Ruddlesden-Popper Sr2ZrO4 [I4/mmm], -2.4% axial strain along [001] at fixed cross-section; WC; hole effective mass m_h* harmonically averaged over directions: 1.458 m0; ΔE vs. the undeformed cell: 7.090 meV atom⁻¹; uniaxial normal stress (compression negative): -6.369 GPa
LaLuTa2O8 [P2]; DFT (PBEsol) (remark: doubtful); hole effective mass m_h* harmonically averaged over directions: 2.412 m0
strontium aluminum tantalate (Sr2AlTaO6) [P4/mmm], -0.75% isotropic strain within the (110) plane; DFT (PBEsol) (remark: doubtful); hole effective mass m_h* harmonically averaged over directions: 1.224 m0
GeSn2ZnO4 [Imm2], at p = 3 GPa; rev-vdW-DF2; hole effective mass m_h* harmonically averaged over directions: 0.991 m0
ScB2N3 [Fmm2]; vdW-DF-cx; hole effective mass m_h* harmonically averaged over directions: 1.043 m0
RbH8InN4 [P4/n], +1.5% biaxial strain in the (001) plane, other dimensions held; DFT (PBEsol) (remark: doubtful); hole effective mass m_h* harmonically averaged over directions: 3.123 m0
YSc2AlN4 [R3m]; DFT (PBE) (remark: doubtful: the gap is so narrow that the bands may be inverted); hole effective mass m_h* harmonically averaged over directions: 0.412 m0
InAlSb2 [P-4m2], +1% axial strain along [100] at fixed cross-section; PBE+D3(BJ); hole effective mass m_h* harmonically averaged over directions: 0.073 m0; ΔE vs. the undeformed cell: 0.876 meV atom⁻¹; uniaxial normal stress (compression negative): 0.849 GPa
Pb2HfZrO6 [P4/mmm]; DFT (PBE) (remark: doubtful); hole effective mass m_h* harmonically averaged over directions: 1.691 m0
TaNbV2O10 [Pm]; WC; hole effective mass m_h* harmonically averaged over directions: 3.958 m0
CdAl2O4 [Fd-3m], on the lattice of ZnAl2O4; DFT (PBEsol) (remark: doubtful); hole effective mass m_h* harmonically averaged over directions: 0.742 m0
Ba3Ti2SnO9 [Cmmm], +2.4% axial strain along [100] at fixed cross-section; r2SCAN meta-GGA (remark: doubtful); hole effective mass m_h* harmonically averaged over directions: 1.274 m0